Calculated properties

compound; system; functional; remark; nuclear quadrupole coupling constant C_Q of ¹⁷O [MHz]
amorphous InGaZnO4; "O atom (bonded to 2 In, 1 Ga and 1 Zn; 2.57 Å from the defect) at an O vacancy holding two H (charge +2; as one H on metal and a hydroxyl; the missing O was bonded to 3 In and 1 Zn; nearest metals Zn at 1.7 Å, In at 2.2 Å, In at 2.3 Å, In at 2.5 Å and Zn at 3.0 Å)"; LAK on r2SCAN geometries; "such values missed their lab check; a learned potential made the glass"; 3.58